DFT results

Formula  Space group  Case  Method  Result  observed
In3Al2P2As3  Imm2  (100) surface, 8.2 Å film  r2SCAN  theoretical minimum direct energy gap 1.628 eV  -
Pb2CdSeTe2  P3m1  (11-20) surface, 10.9 Å film  r2SCAN+rVV10+SOC  theoretical minimum direct energy gap 0.808 eV  -
TeSe2  C2, no. 5  -  HISS  theoretical minimum direct energy gap 2.138 eV; hole conductivity effective mass (directional harmonic mean) 0.339 m0  -
GeO2  C2/m  (001) surface, 10.5 Å film  LDA  theoretical minimum direct energy gap 2.773 eV  bulk GeO2 (rutile, P42/mnm): band gap 4.68 eV
Sn2PtS4Se2  Cm  -  r2SCAN+D3(BJ)  theoretical minimum direct energy gap 1.677 eV  -
CuAsO2  P-1, no. 2  -  HSE06+D3(BJ)  theoretical minimum direct energy gap 2.595 eV; hole conductivity effective mass (directional harmonic mean) 0.990 m0  -
In2SiS2Se  P-1  -  HSE06  theoretical minimum direct energy gap 2.043 eV  -
CaPb2Te3  -  (010) film, about 10 Å thick  PBEsol  theoretical minimum direct energy gap 1.277 eV  -
KRb2As  P63/mmc, no. 194  -  HSE12s  theoretical minimum direct energy gap 0.555 eV  -
Ba2Se3  P-1  (001) surface, 6.5 Å film  PBEsol  theoretical minimum direct energy gap 1.933 eV  -
Bi2AcLi2Rb (11-20) surface  P-3m1, no. 164  thickness t = 4.9 Å  HSE03  theoretical minimum direct energy gap 1.023 eV  -
Ge5Si  P21, no. 4  -  PBEsol  theoretical minimum direct energy gap 0.557 eV  -
ordered Cs0.5Rb0.5LaO2 (11-20) surface  P-6m2, no. 187  thickness t = 9.3 Å  LDA  theoretical minimum direct energy gap 1.527 eV  -
MgBe2Zn2S5  R3m  (11-20) surface, 3.7 Å film  HSE06  theoretical minimum direct energy gap 4.363 eV  -
Sr2AsI  -  (11-20) film, about 9 Å thick (on the ordered crystal's own axes), with P for the outermost As  HSEsol  theoretical minimum direct energy gap 1.831 eV  -
AlGa2Sb3  Cmc21, no. 36  -  HSE06  theoretical minimum direct energy gap 0.991 eV  -